DFT results

| Compound | Symmetry | Case | Theory | Result |
|---|---|---|---|---|
| tetragonal BaZrO<sub>3</sub> (barium zirconium oxide) | I4/mcm, #140 | substitutional Ir on the Zr site (Ir<sub>Zr</sub>), substitution level 1/6 | BEEF-vdW | net spin magnetisation per cell 1 μB; largest on-site spin moment 0.610 μB |
| rhombohedral InSbTe<sub>2</sub> | R3m, #160 | (11-20)-oriented surface, 6.4-Å-thick slab | r2SCAN | surface energy 0.3 J m-2 |
| tetragonal Ag<sub>3</sub>Cu | P4/nmm, #129 | (001)-oriented surface, 15.3-Å-thick slab | r2SCAN+SOC | D(E) averaged from about 0.2 eV below to about 0.2 eV above E<sub>F</sub> 0.278 states/eV per atom |
| K2Ni4TeSe3 | Amm2 | - | HSE06 | formation enthalpy -0.5 eV/atom |